First-principles data

Crystal & Symmetry & Case & Theory & Remark & Result & experiment \\
\hline
tetragonal CuMoTi$_6$ & I4/mmm, No. 139 & - & DFT (LDA) & - & density of states within about 0.4 eV of the Fermi level 1.289 states/eV per atom & - \\
monoclinic ordered Sn$_{0.4375}$Si$_{0.0625}$Ge$_{0.5}$ & Cm, No. 8 & - & DFT (r2SCAN) & - & density of states within about 0.4 eV of the Fermi level 0.108 states/eV per atom & - \\
monoclinic As$_5$SY$_6$ & C2/m, No. 12 & lanthanum replacing yttrium (LaY) (site 2 of 2), 1 in 18 & DFT (PBEsol) & - & density of states within about 0.4 eV of the Fermi level 0.182 states/eV per atom & - \\
LiCa2Y3S6 & C2/m & - & SG4 & - & density of states within about 0.4 eV of the Fermi level 0.282 states/eV per atom; energy of mixing from CaYS2 and LiYS2 in the R-3m structure -5.317 meV/atom & - \\
trigonal ordered HfSSe$_{0.75}$Te$_{0.25}$ & P3m1, No. 156 & - & TPSS & - & density of states within about 0.4 eV of the Fermi level 0.199 states/eV per atom & - \\
orthorhombic AuGaSnZr & Pmmm, No. 47 & thallium replacing gallium (TlGa), 1 in 8 & DFT (LDA) & - & density of states within about 0.4 eV of the Fermi level 0.448 states/eV per atom & - \\
NbIrCo2 & P4/mmm & - & hybrid DFT (HSE06) & - & density of states within about 0.4 eV of the Fermi level 0.347 states/eV per atom & - \\
tetragonal Al$_5$CaRh & P4/mmm, No. 123 & gallium replacing aluminum (GaAl) (12-fold site), 1 in 20 & r²SCAN+SOC & doubtful & density of states within about 0.4 eV of the Fermi level 0.327 states/eV per atom & - \\
C54 TiSi2 & Fddd & - & r²SCAN+SOC & - & density of states within about 0.4 eV of the Fermi level 0.346 states/eV per atom & - \\
GeSiC & Cm & P substituting for C (site 1 of 2), 1 in 12 & optPBE-vdW & - & density of states within about 0.4 eV of the Fermi level 0.131 states/eV per atom & - \\
InBi & P-6m2 & - & SCAN+rVV10 & doubtful: the cells may differ in a second way, such as a distortion that only some of them made, so their differences needn't come from the stated change & density of states within about 0.4 eV of the Fermi level 0.517 states/eV per atom & - \\
Cu2HoSi2 & I4/mmm, tetragonal & - & optB86b-vdW+U+SOC & - & density of states within about 0.4 eV of the Fermi level 0.237 states/eV per atom; largest spin moment on one atom 3.851 μB; largest orbital moment on one atom, in size 2.936 μB & ordered moment = 6.5 μB (for Ho, neutron diffraction) \\